compound; system; theory; remark; out-of-plane polar cation–anion displacement in cation layer 7 [Å]; out-of-plane polar cation–anion displacement in cation layer 8 [Å]
short-circuited TiN(111)/wz-Al0.67Sc0.33N(0001)/TiN(111) heterostructure with each electrode terminated by its Ti plane; 8 cation planes thick, ordered alloy with zigzag chains of the rarer cation, rock-salt TiN strained to fit the film, abrupt single-domain model, with Nb in place of the metal of the electrode's first plane at its top interface, polarized away from the top interface, planes counted from the interface that the polarization points away from; r2SCAN+rVV10; "not checked against measurements; the electrode is strained by up to 5.6%"; 0.53; 0.56